tetragonal AgGaS₂, Bi incorporated on the Ag sublattice, 1 out of 8 by r2SCAN+SOC -> computed maximum gap around the Fermi energy 0.993 eV, computed ε(lowest unoccupied) − ε(highest occupied) 0.297 eV; vs observed: undoped AgGaS2 (I-42d): band gap 2.7 eV
cesium uranium oxide Cs₂U₂O₇ (space group C2/m), neutral vacancy on the O sublattice (4-fold site), 33-atom host supercell by r2SCAN meta-GGA -> maximum local spin moment 1.119 μB
Ti6CN2 (space group P42/mnm), (001) surface, 4.6 Å film by mBEEF -> density of states within about 0.2 eV of the Fermi energy 1.035 states/eV per atom
V-Ir compound V₉Ir (space group C2/m), (100) facet, 6.0 Å thick film by DFT (PBEsol) -> E_vac − EF 3.99 eV
Ta-Mo compound Ta₃Mo₄ (space group R3̄m), (101̄1) facet, 11.4 Å thick film by r2SCAN meta-GGA -> mean NN distance 2.648 Å, film thickness measured between the outermost atomic centers 10.44 Å, shortest interatomic distance d_min 2.511 Å
BeHg3S4 (space group I-42m), Bi substituting for Hg (site 1 of 2), 1 in 24 by rev-vdW-DF2 (remark: doubtful: it includes the strain energy of another functional's geometry) -> substitution energy 0.58 eV
SrScPd2Al (space group I-4m2) by r2SCAN+D3(BJ)-ATM -> formation energy per atom -0.73 eV atom⁻¹
Ni-Pt-Au-Bi compound Ni₂PtAuBi₆ (space group Pm) by r2SCAN meta-GGA -> B0 65 GPa
Mo-Al compound MoAl₅ (space group C2/c), Ag incorporated on the Al sublattice (next to 10 Al and 2 Mo), 1 out of 30 by SevenNet-l3i5 (machine-learned potential) -> substitution energy 0.37 eV
Sc-Pt-Au-Zn compound Sc₄PtAu₂Zn (space group R3̄m), Ni incorporated on the Pt sublattice, 1 out of 4 by r2SCAN meta-GGA -> substitution energy 1.94 eV
CHfTeZr (space group P6₃mc), neutral vacancy on the Te sublattice, 32-atom supercell, referenced to the pure elements by PET-OMAD-S (machine-learned potential) -> formation energy E_f 2.54 eV
ordered Ta₀.₂₅Nb₀.₇₅Ru (space group P4/mmm) by DFT (PBEsol) -> B0 250 GPa
strontium calcium indium nitride Sr₂Ca₂In₂N (space group I4₁/amd), (110) facet, 7.3 Å thick film by r2SCAN meta-GGA -> density of states within about 0.2 eV of the Fermi energy 0.474 states/eV per atom
MoSTe, 2D sheet by DFT (PBEsol) -> electron affinity 3.97 eV
Ru-Pt-Ni-Al compound Ru₂PtNiAl₄ (space group P4mm), (110) facet, 4.3 Å thick film by DFT (PBEsol) -> E_vac − EF 4.88 eV
Hf2Ta4NbC7 (space group I4mm), B substituting for C (site 7 of 7), 7.14% B by r2SCAN meta-GGA -> length of lattice vector a 3.196 Å, c lattice constant 31.64 Å, average distance from the dopant site to its 6 nearest neighbors 2.265 Å, change in cell volume per atom 0.625 %
Ti-Rh compound TiRh₃ (space group Pm3̄m) by TM -> density of states within about 0.4 eV of the Fermi energy 0.878 states/eV per atom
Mg-Ni compound MgNi₂ (space group Fd3̄m), Ag incorporated on the Ni sublattice, 1 out of 16 by AM05 -> density of states within about 0.4 eV of the Fermi energy 0.893 states/eV per atom
manganese aluminum silicide Mn₂AlSi (space group P4/mmm) by HISS -> computed electronic band gap 0.00 eV
TiBr2I (space group Ama2) by rVV10 -> cell volume per atom 30.5 Å^3/atom
rhombohedral Ir₃Te₈ by r2SCAN meta-GGA -> density of states within about 0.4 eV of the Fermi energy 0.318 states/eV per atom
Zr-Mo-Rh compound Zr₅MoRh₄ (space group P4/mmm), (110) facet, 4.7 Å thick film by r2SCAN meta-GGA -> mean NN distance 2.619 Å, film thickness measured between the outermost atomic centers 2.441 Å, shortest interatomic distance d_min 2.594 Å
Ga₄GeN₆Zn (space group Cm), Si incorporated on the Ga sublattice (site 1 of 2), 1 out of 12 by r2SCAN meta-GGA -> computed maximum gap around the Fermi energy 1.683 eV, computed ε(lowest unoccupied) − ε(highest occupied) 0.000 eV
Cd3Hg3S5Te (space group Cm), neutral S vacancy (site 3 of 3), 36-atom cell, from the pure elements by r2SCAN meta-GGA (remark: doubtful: it includes the strain energy of another functional's geometry) -> formation energy E_f 1.74 eV